First-principles data

DD-PBE0 on HSE06 geometries gives substitutional Cu on the Si site (Cu(Si)) in 4H-silicon carbide (P63mc) (4H polytype, charge 0, spin 3/2, on the hexagonal site of Si, about C3v symmetry, nucleus: C with 3 Si at 1.86 to 1.87 Å and 1 Cu at 2.01 Å, 2.01 Å from the atom with the most spin, mean of 3 alike) an isotropic ¹³C hyperfine coupling a of 17.1 MHz, an axial ¹³C hyperfine coupling b (A∥ = a + 2b) of 11.2 MHz and a net spin on the atom (in its Voronoi cell) of 0.393 electrons.